Simulation summary

Rh-on-Rh(111) thermal ALD with bis(ethylene)(cyclopentadienyl)rhodium dosed before O$_3$ in each cycle (doses: 10 Pa for 2 s then 100 Pa for 10 s, with 5 s purges) was studied in a mean-field microkinetic model on RPBE//rev-vdW-DF2 (worse than guessing on published processes) (remark: this model missed its lab check; depends on steps whose barriers are unknown; the model has no sink for the precursor's carbon, so any that stays limits growth; no growth of Rh; that may be false, as this functional puts deposition too far uphill), where its net Rh growth per cycle (400 °C) equals -0.14 atoms/nm².